Calculated properties

Calculations on BiSe2 [C2/m] with r2SCAN+rVV10 yield a closest Se–Se contact distance of 2.36 angstrom and a shortest Bi–Se bond length of 2.73 angstrom.

With DFT (r2SCAN), we obtain for Cu3TaTeS3 [R3m] a shortest Ta–S bond length of 2.30 angstrom, a shortest Cu–S bond length of 2.33 angstrom and a shortest Cu–Te bond length of 2.63 angstrom.

With DFT (r2SCAN), we obtain for famatinite Cu$_{3}$SbS$_{4}$ [I$\bar{4}$2m] a shortest Cu–S bond length of 2.29 angstrom and a shortest Sb–S bond length of 2.44 angstrom.

With r2SCAN+U, we obtain for Sr$_{3}$Fe$_{2}$O$_{7}$ [I4/mmm] a shortest Fe–O bond length of 1.92 angstrom and a shortest Sr–O bond length of 2.50 angstrom.